Hf4RhPd [Cmmm], (100) surface, 9.2 Å film; DFT-LDA (remark: doubtful: it includes the strain energy of another functional's geometry); surface energy σ: 2.2 J/m2
(100) tetragonal CaRh2GeP surface [I4mm, No. 107], 6.0-Å-thick slab; SevenNet-0 (machine-learned potential); surface energy σ: 1.1 J/m2
(0001) hexagonal NbRu3 surface [P6_3/mmc, No. 194], 4.3-Å-thick slab; rev-vdW-DF2 (remark: doubtful: it includes the strain energy of another functional's geometry); surface energy σ: 2.6 J/m2
(010) orthorhombic LiLa2O3H surface [Immm, No. 71], 9.3-Å-thick slab; r2SCAN meta-GGA; surface energy σ: 1.1 J/m2
(110) tetragonal Zr5MoRh4 surface [P4/mmm, No. 123], 7.0-Å-thick slab; HSE06 hybrid DFT (remark: doubtful: it includes the strain energy of another functional's geometry); surface energy σ: 1.8 J/m2
(100) tetragonal LaPdGe2Si surface [I4mm, No. 107], 11.1-Å-thick slab; r2SCAN meta-GGA; surface energy σ: 0.9 J/m2
KFeMo2O8 [P-3m1], (10-10) surface, 14.8 Å film; r2SCAN meta-GGA; surface energy σ: 1.8 J/m2
(11-20) rhombohedral chromium gallium carbide surface [R3m, No. 160], 8.5-Å-thick slab; DFT (PBEsol); surface energy σ: 2.7 J/m2
(0001) hexagonal WNi3 surface [P6_3/mmc, No. 194], 4.2-Å-thick slab; TM (remark: doubtful: it includes the strain energy of another functional's geometry); surface energy σ: 2.7 J/m2
(11-20) hexagonal Mn4AuC2As surface [P-6m2, No. 187], 5.9-Å-thick slab; HSE12s (remark: doubtful: it includes the strain energy of another functional's geometry); surface energy σ: 0.7 J/m2
(110) cubic TiNb2Mo surface [Fm-3m, No. 225], 6.8-Å-thick slab; DFT-LDA (remark: doubtful: it includes the strain energy of another functional's geometry); surface energy σ: 2.5 J/m2
(110) tetragonal MgZrZn2 surface [P4/mmm, No. 123], 4.4-Å-thick slab; MACE-MPA-0 (machine-learned potential); surface energy σ: 1.1 J/m2